Computed values

| Formula | Space group | Functional | Result |
|---|---|---|---|
| FeLi2F4 | Pmmm | r2SCAN+U | cell volume per atom 15 Å3/atom |
| Ag2Cu4O7Se | P-1 | r2SCAN+rVV10 | net magnetization 0.0 μ_B/atom |
| BaSc2O4 | C2/c | r²SCAN | modulus of rigidity 66 GPa; elastic modulus (E) 169 GPa |
| Zn2CaO3 | Pmn2_1 | r²SCAN | theoretical density 4.83 g/cc; decomposition energy (negative if stable) 25 meV per atom; E_coh per atom 4.40 eV/atom |
| Ca4HfSi4O14·5H2O | P1 | HSE06 | theoretical smallest direct gap 5.72 eV |
| Ru4Co3RbO12 | Im-3 | r²SCAN | modulus of rigidity 87 GPa; elastic modulus (E) 232 GPa |
| CoLaC | P4/mmm | r²SCAN | K_0 112 GPa |
| YNiRuIrPdZn | Cm | r²SCAN | enthalpy of formation -0.5 eV/atom |
| NbVFeAl5 | I4mm | r²SCAN | modulus of rigidity 91 GPa; elastic modulus (E) 224 GPa |
| Nb2TiO5 | Cc | r2SCAN+U | theoretical density 5.73 g/cc; decomposition energy (negative if stable) 25 meV per atom |
| MoMg2O5 | C2/c | r²SCAN | net magnetization 0.0 μ_B/atom |
| ZrCa2O3 | P1 | r²SCAN | theoretical density 4.21 g/cc; decomposition energy (negative if stable) 83 meV per atom; E_coh per atom 6.10 eV/atom; N(E_F) 0.08 per eV per atom |